First-principles data

DFT-r2SCAN run on scandium rhodium zinc germanide (Sc3RhZn3Ge2) (space group P-62m, No. 189) finished: interband ε2 (0.5 eV) = 34, interband ε2 (0.75 eV) = 35, interband ε2 (1 eV) = 31, interband ε2 (1.25 eV) = 26, interband ε2 (1.5 eV) = 22, interband ε2 (2 eV) = 16
DFT-r2SCAN run on In7Bi intermetallic (space group I4/mmm, No. 139) finished: unscreened plasma energy of free electrons = 7.81 eV, least unscreened plasma energy over polarisations = 7.10 eV, lowest plasmon = 11.16 eV, plasmonic quality −ε1/ε2 at 633 nm = 1.9, sunlight absorbed by an opaque piece = 13 %, daylight through a 10 nm film = 14 %
DFT-r2SCAN run on Ca5Pt2Bi intermetallic (space group I4/mcm, No. 140) finished: formation energy = -0.9 eV per atom
DFT-r2SCAN run on FeIr2 intermetallic (space group C2/m, No. 12) finished: volume = 14 Å³ per atom